Relaxed structures from a DFT study of interstitial Cu at the P core of the 30° Shockley partial in GaP (F-43m)

They can include metastable forms and reference structures, such as a clean host or a free molecule. Learned potentials proposed many of the starting structures, and made any amorphous part.

The defect in the dipole's cell (CuGa288P288, charge +1), relaxed in r2SCAN:
577
Lattice="20.6184 -18.908 0.9328 19.5518 18.908 -0.8187 0 0 15.4207" pbc="T T T"
P 12.018 9.054 -0.342
Ga 27.621 9.828 -0.277
P 16.539 5.899 -0.174
Ga 25.443 6.67 -0.197
P 18.741 9.033 -0.156
P 25.412 9.029 -0.202
Ga 14.266 9.83 -0.223
Ga 20.969 9.811 -0.151
P 14.286 12.193 -0.197
P 21.074 2.741 -0.066
Ga 16.618 3.544 -0.112
Ga 23.291 3.529 -0.091
P 23.225 5.887 -0.145
Ga 18.773 6.676 -0.143
P 20.965 12.171 -0.118
Ga 23.184 12.949 -0.147
Ga 16.528 12.972 -0.126
P 23.198 15.309 -0.076
Ga 14.645 0.395 0.044
Ga 21.184 0.383 0.045
P 16.589 15.332 -0.043
Ga 18.828 16.132 -0.018
P 12.486 -0.439 0.112
Ga 25.828 -2.746 0.23
Ga 12.498 -2.808 0.273
P 28.168 -6.67 0.39
P 30.425 -3.449 0.389
Ga 10.309 -6.047 0.456
Ga 30.407 -5.833 0.481
P 10.337 -3.718 0.456
P 8.067 -6.735 0.568
Ga 5.847 -2.817 0.676
Ga 32.693 -2.701 0.827
P 5.884 -0.438 0.797
Ga 3.737 0.414 0.918
P 39.64 -0.408 1.06
Ga 37.435 0.396 1.118
P 32.868 -0.355 1.228
P 4.032 2.765 1.158
Ga 6.27 3.573 1.232
Cu 8.846 1.875 1.301
P 6.378 5.922 1.325
Ga 33.163 3.604 1.441
P 9.225 -0.538 1.519
P 33.199 5.954 1.477
Ga 8.632 6.673 1.511
P 30.953 2.886 1.608
Ga 28.76 6.728 1.609
P 28.743 9.076 1.63
Ga 10.896 9.865 1.562
P 11.038 2.702 1.678
Ga 13.297 3.56 1.732
P 13.169 5.908 1.662
P 26.561 5.901 1.722
Ga 15.417 6.687 1.741
P 15.389 9.045 1.719
Ga 24.302 9.809 1.735
P 17.73 2.747 1.841
P 24.408 2.746 1.839
Ga 26.617 3.538 1.776
P 19.888 5.889 1.793
Ga 22.113 6.67 1.783
P 22.081 9.029 1.773
Ga 17.627 9.823 1.77
P 17.636 12.183 1.804
P 24.294 12.17 1.764
Ga 19.866 12.967 1.821
P 28.887 -0.392 1.882
Ga 24.537 0.387 1.937
Ga 19.956 3.531 1.85
P 19.913 15.329 1.902
Ga 22.137 16.124 1.883
P 15.654 -0.401 2.029
P 22.325 -0.405 1.973
Ga 11.369 0.35 1.992
Ga 17.868 0.392 1.99
P 18.008 -16.143 2.122
Ga 20.228 -15.343 2.091
P 20.234 -3.545 2.107
Ga 15.781 -2.761 2.131
Ga 22.459 -2.761 2.11
P 20.293 -12.983 2.166
Ga 15.861 -12.182 2.222
Ga 22.52 -12.194 2.178
P 15.867 -9.826 2.245
P 22.548 -9.834 2.204
Ga 24.781 -9.05 2.248
Ga 18.086 -9.044 2.204
P 18.067 -6.686 2.187
P 24.777 -6.69 2.221
Ga 20.29 -5.903 2.172
P 13.573 -3.56 2.218
P 26.973 -3.536 2.199
Ga 29.205 -2.709 2.239
Ga 30.94 0.628 2.241
Ga 13.613 -5.923 2.261
Ga 27.013 -5.896 2.29
Ga 9.168 -2.878 2.308
P 29.279 -9.86 2.396
Ga 11.417 -9.074 2.37
P 11.403 -6.719 2.397
P 31.533 -6.665 2.444
Ga 6.957 -5.965 2.509
P 6.962 -3.602 2.559
Ga 7.09 0.38 2.642
Ga 33.786 -5.909 2.653
P 33.837 -3.548 2.735
Ga 36.101 -2.777 2.826
P 2.729 -0.412 2.861
Ga 0.528 0.402 2.918
P 36.336 -0.418 3.028
Ga 34.143 0.363 3.125
P 7.471 2.725 3.146
P 34.247 2.754 3.326
Ga 32.096 6.722 3.424
Ga 9.815 3.474 3.541
Ga 29.887 3.695 3.547
P 9.774 5.85 3.467
P 29.858 6.019 3.538
P 12.016 9.047 3.515
Ga 12.021 6.673 3.57
Ga 14.262 9.832 3.636
Ga 27.632 9.831 3.575
P 14.363 2.741 3.713
P 27.728 2.756 3.697
P 16.533 5.891 3.684
P 23.232 5.89 3.708
Ga 18.769 6.673 3.714
Ga 25.449 6.68 3.655
P 18.742 9.033 3.699
P 25.417 9.039 3.652
Ga 20.971 9.816 3.704
P 14.277 12.197 3.661
P 20.977 12.179 3.736
Ga 16.52 12.972 3.734
Ga 23.201 12.962 3.709
Ga 27.802 0.373 3.826
P 21.078 2.743 3.786
Ga 16.606 3.533 3.753
Ga 23.294 3.53 3.761
P 16.572 15.332 3.823
P 23.247 15.329 3.78
Ga 18.809 16.129 3.842
P 19.006 -0.403 3.909
P 25.606 -0.406 3.904
Ga 14.487 0.387 3.93
Ga 21.214 0.386 3.891
P 21.325 -16.139 4.015
Ga 23.556 -15.336 4.03
Ga 19.117 -2.76 4.025
P 12.241 -0.427 4.049
Ga 16.901 -15.348 4.066
P 16.96 -12.983 4.134
P 23.635 -12.978 4.11
Ga 19.18 -12.194 4.102
P 19.197 -9.833 4.129
Ga 21.424 -9.048 4.128
P 21.41 -6.689 4.109
Ga 16.954 -5.908 4.116
Ga 23.641 -5.908 4.134
P 23.588 -3.55 4.06
P 16.902 -3.549 4.055
Ga 12.445 -2.782 4.137
Ga 25.817 -2.756 4.093
Ga 25.871 -12.189 4.178
P 25.913 -9.827 4.191
Ga 14.758 -9.052 4.184
P 14.738 -6.696 4.173
P 28.171 -6.665 4.244
P 30.44 -3.444 4.239
P 12.545 -9.842 4.265
Ga 28.157 -9.04 4.297
Ga 10.256 -5.899 4.309
Ga 30.413 -5.83 4.335
P 10.216 -3.495 4.319
P 8.06 -6.719 4.424
Ga 5.922 -2.807 4.541
Ga 32.73 -2.732 4.669
P 6.172 -0.436 4.658
Ga 31.009 0.625 4.722
Ga 3.922 0.395 4.756
P 39.576 -0.409 4.932
Ga 37.375 0.399 5.002
P 4.084 2.759 5.005
P 33.059 -0.412 5.073
Ga 6.322 3.56 5.118
P 6.393 5.915 5.171
Ga 33.185 3.609 5.276
P 33.207 5.957 5.332
P 30.989 2.87 5.425
Ga 8.645 6.674 5.362
Ga 10.896 9.868 5.417
P 10.954 2.67 5.535
P 13.154 5.88 5.523
Ga 28.755 6.735 5.489
P 28.741 9.08 5.492
Ga 13.206 3.515 5.606
Ga 26.608 3.542 5.612
P 19.889 5.888 5.647
P 26.556 5.904 5.577
Ga 15.401 6.673 5.596
Ga 22.114 6.668 5.636
P 15.384 9.035 5.572
P 22.079 9.026 5.628
Ga 17.623 9.817 5.624
Ga 24.3 9.803 5.591
P 24.287 12.16 5.625
P 29.065 -0.341 5.728
P 17.736 2.746 5.695
P 24.401 2.745 5.695
Ga 19.96 3.53 5.704
P 17.638 12.178 5.655
Ga 19.868 12.966 5.672
P 19.919 15.329 5.747
Ga 22.143 16.131 5.725
P 15.676 -0.406 5.829
P 22.302 -0.408 5.843
Ga 17.883 0.391 5.811
Ga 24.506 0.386 5.817
P 17.994 -16.141 5.982
Ga 20.216 -15.34 5.952
P 20.288 -12.98 6.023
Ga 22.516 -12.187 6.037
P 18.065 -6.685 6.047
Ga 20.289 -5.904 6.031
P 13.577 -3.57 6.044
P 20.231 -3.546 5.968
Ga 15.782 -2.766 5.97
Ga 22.454 -2.764 5.969
Ga 11.175 0.355 6.05
Ga 15.867 -12.179 6.076
P 15.868 -9.823 6.104
P 22.548 -9.828 6.06
Ga 18.088 -9.044 6.062
Ga 24.783 -9.042 6.108
P 24.784 -6.681 6.077
Ga 13.617 -5.93 6.102
Ga 27.023 -5.883 6.145
P 26.995 -3.518 6.051
Ga 29.234 -2.677 6.087
P 29.281 -9.859 6.249
Ga 11.417 -9.078 6.191
P 11.405 -6.726 6.185
P 31.53 -6.663 6.301
Ga 6.948 -5.979 6.378
Ga 9.153 -2.89 6.374
Ga 33.781 -5.906 6.518
P 6.948 -3.629 6.455
P 33.825 -3.544 6.614
Ga 36.084 -2.765 6.694
P 2.757 -0.404 6.654
Ga 0.552 0.403 6.725
Ga 7.087 0.413 6.696
P 36.266 -0.401 6.925
Ga 34.055 0.422 7.048
P 7.467 2.739 7.028
P 9.155 -0.598 7.063
P 34.234 2.787 7.193
P 9.769 5.853 7.324
Ga 32.088 6.726 7.277
Ga 9.761 3.475 7.367
Ga 29.893 3.591 7.382
P 29.873 5.95 7.384
Ga 12.014 6.675 7.422
P 12.016 9.049 7.369
Ga 27.621 9.824 7.433
P 27.71 2.772 7.542
P 16.537 5.897 7.538
Ga 25.442 6.668 7.513
P 25.411 9.027 7.508
Ga 14.263 9.827 7.489
P 14.285 12.191 7.513
Ga 27.88 0.419 7.619
P 14.379 2.742 7.558
P 21.074 2.741 7.644
Ga 16.607 3.542 7.602
Ga 23.291 3.528 7.619
P 23.224 5.886 7.565
Ga 18.771 6.675 7.568
P 18.741 9.033 7.555
Ga 20.969 9.813 7.559
P 20.967 12.173 7.593
Ga 16.527 12.971 7.585
Ga 23.187 12.954 7.565
P 23.208 15.315 7.637
P 25.666 -0.394 7.73
P 16.588 15.331 7.668
Ga 18.827 16.132 7.692
P 12.476 -0.445 7.849
P 18.969 -0.401 7.772
Ga 14.632 0.397 7.761
Ga 21.184 0.383 7.755
P 21.337 -16.139 7.859
Ga 16.9 -15.344 7.93
Ga 23.572 -15.34 7.874
P 16.885 -3.544 7.912
P 23.597 -3.545 7.914
Ga 19.104 -2.759 7.881
Ga 25.828 -2.747 7.941
P 16.959 -12.98 7.992
P 23.641 -12.981 7.957
Ga 19.18 -12.193 7.96
Ga 25.881 -12.201 8.031
P 19.2 -9.832 7.985
P 25.916 -9.836 8.045
Ga 14.747 -9.051 8.04
Ga 21.427 -9.047 7.986
P 14.723 -6.692 8.032
P 21.415 -6.687 7.965
Ga 16.942 -5.905 7.972
Ga 23.647 -5.904 7.989
Ga 12.494 -2.813 7.986
P 12.526 -9.824 8.119
P 28.168 -6.668 8.1
P 30.425 -3.448 8.099
Ga 28.157 -9.044 8.151
Ga 10.314 -6.064 8.158
Ga 30.407 -5.833 8.192
P 10.346 -3.747 8.16
P 8.069 -6.742 8.278
Ga 5.858 -2.796 8.396
Ga 32.692 -2.7 8.537
P 5.902 -0.416 8.53
Ga 3.753 0.423 8.64
P 39.637 -0.408 8.769
Ga 37.434 0.397 8.828
P 32.867 -0.355 8.938
P 4.057 2.771 8.871
Ga 6.321 3.545 8.943
P 6.386 5.905 9.037
Ga 33.162 3.605 9.152
P 33.198 5.955 9.188
Ga 8.637 6.671 9.214
P 9.217 -0.606 9.326
P 10.992 2.698 9.342
P 30.952 2.887 9.319
Ga 28.759 6.726 9.319
P 28.743 9.073 9.34
Ga 10.895 9.865 9.271
Ga 13.222 3.536 9.444
P 13.166 5.895 9.371
P 26.56 5.899 9.432
P 15.387 9.041 9.429
Ga 24.301 9.806 9.445
P 24.408 2.745 9.549
Ga 26.617 3.537 9.486
P 19.887 5.888 9.503
Ga 15.407 6.681 9.45
Ga 22.112 6.668 9.493
P 22.08 9.027 9.483
Ga 17.624 9.821 9.48
P 17.635 12.182 9.514
P 24.293 12.165 9.473
Ga 19.865 12.966 9.53
P 28.887 -0.392 9.593
Ga 24.538 0.386 9.647
P 17.729 2.746 9.551
Ga 19.955 3.53 9.56
P 19.912 15.328 9.611
Ga 22.136 16.125 9.591
P 15.656 -0.401 9.738
P 22.325 -0.405 9.683
Ga 11.307 0.373 9.699
Ga 17.868 0.392 9.699
P 18.01 -16.143 9.833
Ga 20.231 -15.343 9.803
P 20.234 -3.545 9.817
Ga 15.781 -2.76 9.841
Ga 22.458 -2.761 9.82
P 20.294 -12.983 9.877
Ga 15.861 -12.182 9.933
Ga 22.523 -12.196 9.89
P 22.548 -9.836 9.916
Ga 18.086 -9.044 9.914
P 18.066 -6.686 9.897
P 24.778 -6.692 9.934
Ga 20.289 -5.903 9.883
P 13.575 -3.564 9.929
P 26.973 -3.536 9.91
Ga 29.205 -2.709 9.95
P 15.866 -9.826 9.956
Ga 24.783 -9.054 9.963
Ga 13.613 -5.925 9.972
Ga 27.013 -5.896 10.001
Ga 9.188 -2.898 10.011
Ga 30.939 0.628 9.952
P 29.279 -9.861 10.105
Ga 11.419 -9.08 10.079
P 11.406 -6.73 10.104
P 31.533 -6.665 10.154
Ga 6.955 -5.969 10.218
P 6.973 -3.615 10.266
Ga 7.215 0.381 10.332
Ga 33.785 -5.909 10.363
P 33.836 -3.548 10.445
Ga 36.1 -2.777 10.536
P 2.721 -0.412 10.566
Ga 0.524 0.402 10.626
P 36.335 -0.418 10.737
Ga 34.142 0.364 10.835
P 7.509 2.699 10.851
P 34.246 2.755 11.036
Ga 32.095 6.723 11.136
Ga 9.784 3.457 11.185
P 9.778 5.841 11.171
P 29.858 6.02 11.249
P 12.016 9.047 11.224
Ga 29.886 3.695 11.258
Ga 12.018 6.672 11.271
Ga 14.261 9.831 11.344
Ga 27.632 9.828 11.285
P 14.359 2.743 11.41
P 27.728 2.756 11.407
P 16.532 5.89 11.392
P 23.231 5.889 11.418
Ga 18.767 6.672 11.423
Ga 25.449 6.678 11.365
P 18.742 9.032 11.409
P 25.417 9.036 11.362
Ga 20.971 9.815 11.414
P 14.277 12.197 11.371
P 20.977 12.177 11.446
Ga 16.52 12.971 11.444
Ga 23.2 12.961 11.417
Ga 27.802 0.373 11.537
P 21.079 2.743 11.496
Ga 16.598 3.532 11.458
Ga 23.294 3.529 11.471
P 16.571 15.332 11.532
P 23.248 15.327 11.487
P 19.008 -0.403 11.618
P 25.606 -0.406 11.614
Ga 14.487 0.392 11.635
Ga 21.215 0.386 11.6
Ga 18.807 16.128 11.551
P 21.331 -16.14 11.726
Ga 23.567 -15.34 11.737
Ga 19.117 -2.76 11.735
P 12.243 -0.42 11.734
Ga 16.9 -15.348 11.776
P 16.959 -12.983 11.844
P 23.639 -12.982 11.822
Ga 19.179 -12.194 11.812
P 19.197 -9.832 11.839
Ga 21.423 -9.048 11.839
P 21.41 -6.689 11.819
Ga 16.953 -5.908 11.826
Ga 23.641 -5.908 11.844
P 16.902 -3.549 11.765
P 23.588 -3.55 11.771
Ga 12.444 -2.777 11.843
Ga 25.817 -2.755 11.804
Ga 25.881 -12.207 11.889
P 25.917 -9.839 11.905
Ga 14.757 -9.052 11.895
P 14.737 -6.696 11.885
P 30.44 -3.445 11.949
P 12.544 -9.84 11.98
Ga 28.157 -9.041 12.005
P 28.171 -6.666 11.954
Ga 10.262 -5.915 12.018
Ga 30.412 -5.831 12.044
P 10.228 -3.524 12.02
P 8.061 -6.724 12.132
Ga 5.924 -2.806 12.237
P 6.162 -0.435 12.318
Ga 32.729 -2.732 12.379
Ga 31.008 0.625 12.433
Ga 3.921 0.389 12.453
P 39.572 -0.41 12.64
Ga 37.372 0.399 12.711
P 4.088 2.75 12.721
P 33.059 -0.412 12.783
Ga 6.341 3.519 12.756
P 6.4 5.884 12.89
Ga 33.184 3.609 12.987
P 33.207 5.958 13.044
P 30.988 2.87 13.136
Ga 8.643 6.673 13.053
Ga 10.896 9.867 13.123
P 10.961 2.674 13.204
P 13.157 5.883 13.227
Ga 28.755 6.736 13.2
P 28.741 9.082 13.204
Ga 13.212 3.519 13.302
Ga 26.608 3.542 13.323
P 26.556 5.905 13.288
Ga 15.403 6.674 13.304
Ga 22.114 6.667 13.346
P 15.385 9.036 13.281
P 22.079 9.025 13.337
Ga 17.624 9.817 13.333
Ga 24.299 9.801 13.3
P 24.286 12.158 13.333
P 29.065 -0.342 13.439
P 17.737 2.747 13.4
P 24.401 2.746 13.406
Ga 19.961 3.53 13.412
P 19.889 5.888 13.356
P 17.637 12.178 13.365
Ga 19.867 12.965 13.381
Ga 22.14 16.127 13.429
P 15.681 -0.406 13.532
Ga 17.887 0.391 13.519
Ga 24.506 0.387 13.528
P 19.917 15.327 13.455
P 22.302 -0.407 13.554
P 17.993 -16.141 13.691
Ga 20.216 -15.341 13.658
P 20.288 -12.98 13.733
Ga 22.516 -12.188 13.744
Ga 20.288 -5.904 13.741
P 20.231 -3.546 13.678
Ga 15.784 -2.765 13.68
Ga 22.454 -2.763 13.679
Ga 11.189 0.363 13.723
Ga 15.867 -12.179 13.787
P 15.868 -9.823 13.815
P 22.548 -9.828 13.77
Ga 18.087 -9.043 13.772
Ga 24.783 -9.044 13.815
P 18.065 -6.685 13.758
P 24.784 -6.682 13.786
Ga 13.617 -5.927 13.812
P 13.577 -3.567 13.751
P 26.995 -3.519 13.762
Ga 29.233 -2.677 13.798
Ga 11.416 -9.074 13.908
P 11.403 -6.72 13.905
Ga 27.023 -5.884 13.855
P 29.28 -9.86 13.957
P 31.53 -6.664 14.011
Ga 6.947 -5.982 14.082
Ga 9.158 -2.912 14.056
Ga 33.781 -5.906 14.228
P 6.946 -3.632 14.156
P 33.824 -3.544 14.324
Ga 36.084 -2.765 14.404
P 2.75 -0.408 14.353
Ga 0.547 0.402 14.432
Ga 7.063 0.369 14.359
P 36.266 -0.402 14.636
P 9.164 -0.61 14.69
Ga 34.055 0.421 14.758
P 7.473 2.699 14.781
P 34.235 2.786 14.903
Ga 9.803 3.533 15.012
P 9.772 5.882 15.034
Ga 32.088 6.727 14.989
Ga 29.894 3.592 15.093
P 29.873 5.951 15.095
Ga 12.028 6.684 15.125
Ga 27.88 0.42 15.33
P 14.389 2.741 15.254
P 27.71 2.773 15.252
P 25.666 -0.394 15.441
P 18.968 -0.4 15.482
P 21.332 -16.14 15.567
Ga 16.9 -15.344 15.639
Ga 23.564 -15.339 15.575
P 16.886 -3.544 15.622
P 23.597 -3.544 15.623
Ga 19.104 -2.758 15.592
P 16.959 -12.981 15.702
P 23.639 -12.982 15.665
Ga 19.18 -12.193 15.67
Ga 25.878 -12.202 15.73
P 19.2 -9.832 15.695
Ga 21.426 -9.046 15.695
P 14.723 -6.69 15.742
P 21.415 -6.687 15.674
Ga 16.943 -5.904 15.683
Ga 23.646 -5.903 15.698
P 12.526 -9.822 15.833
P 25.914 -9.837 15.752
Ga 14.747 -9.049 15.751
Ga 28.156 -9.046 15.859
